DFT results

1. SrPH (space group R3m): r2SCAN+rVV10 formation energy -0.91 eV/atom
2. Sc₈Cu₇ (space group Pm3̄m), no spin: r2SCAN+rVV10 formation energy -0.19 eV/atom
3. B₂O₃ (boron oxide) (space group P6̄), no spin: DFT (r2SCAN) formation energy -2.50 eV/atom [measured: B2O3 (phase not stated): formation enthalpy = -1273 kJ/mol, or -2.639 eV/atom (298 K)]
4. SrY4Si3O13 (space group P-6): DFT (r2SCAN) formation energy -3.56 eV/atom
5. KCa₆Bi₂SeCl₅ (space group I4mm): DFT (r2SCAN) formation energy -1.98 eV/atom
6. Bi₃₁TcAs₁₆TeS₃₁ (space group Pm): r2SCAN+rVV10 formation energy -0.27 eV/atom
7. Cr₃C₆Te₄ (space group P3̄m1): DFT (r2SCAN) formation energy -0.20 eV/atom
8. TlCd₂O₂(BO₃) (space group Pbam): DFT (r2SCAN) formation energy -1.53 eV/atom